Computed values

We ran PBEsol on Ti$_2$IrO$_5$ (0 0 1) (#12) (9.7 Å thick layer) and found that its density of states within about 0.2 eV of the Fermi level is 0.465 states/eV per atom, its spin polarisation near the Fermi level is 93.01 % and its largest spin moment on one atom is 0.484 μB.
We ran PBEsol on Ta$_3$V (#225) and found that its density of states within about 0.2 eV of the Fermi level is 1.479 states/eV per atom and its mean Fermi velocity is 4.797 10⁵ m/s.
We ran PBEsol on the (100) surface of BaSr8Ca4 (I4/m) (22.1 Å film) and found that its density of states within about 0.2 eV of the Fermi level is 1.344 states/eV per atom.
We ran HISS+SOC on La$_2$NiCuGe$_2$ (#187) and found that its density of states within about 0.2 eV of the Fermi level is 0.274 states/eV per atom.
We ran r2SCAN on BaPtZn (P63/mmc) and found that its density of states within about 0.2 eV of the Fermi level is 0.417 states/eV per atom.
When Ta$_2$NbC$_3$ (10$\bar{1}$0) (#164) (10.9 Å thick layer) is calculated with LDA, the density of states within about 0.2 eV of the Fermi level is 0.427 states/eV per atom.
We ran WC on the (100) surface of Zr2AuAl2 (P4/mbm) (16.4 Å film) and found that its density of states within about 0.2 eV of the Fermi level is 0.555 states/eV per atom.
We ran PBEsol on V$_2$TaNb$_2$C$_5$ (1 1 0) (#12) (11.6 Å thick layer) and found that its density of states within about 0.2 eV of the Fermi level is 0.439 states/eV per atom.
We ran SG4 on Zr$_2$NiGe$_2$ (0 0 1) (#12) (8.5 Å thick layer) and found that its density of states within about 0.2 eV of the Fermi level is 0.989 states/eV per atom.
When SrAg$_2$GaSn (0 1 0) (#44) (6.7 Å thick layer) is calculated with vdW-DF3-opt2 (remark: doubtful), the density of states within about 0.2 eV of the Fermi level is 0.446 states/eV per atom.
We ran BEEF-vdW on PdCuZnAl (#216) and found that its density of states within about 0.2 eV of the Fermi level is 0.274 states/eV per atom and its mean Fermi velocity is 11.69 10⁵ m/s.
When the (001) surface of NbPt8 (I4/mmm) (3.9 Å film) is calculated with PBEsol, the density of states within about 0.2 eV of the Fermi level is 1.149 states/eV per atom.